First-principles data

PBEsol run on Ba2MgCd3Ge4 (C222, no. 21) finished: mean distance from Cd to its 4 nearest neighbours = 2.792 Å
GFN1-xTB (tight binding) run on InAl2PAs2 (Imm2) finished: volume = 22.8 Å³ per atom
HSE06 run on VNi3 (Fmmm) finished: density of states within about 0.4 eV of the Fermi level = 0.403 states/eV per atom, highest zone-centre vibration of the computed cell = 301.6 cm⁻¹
vdW-DF-cx run on Ga2Al2N3Sb (Cmm2, no. 35) finished: density of states within about 0.2 eV of the Fermi level = 0.308 states/eV per atom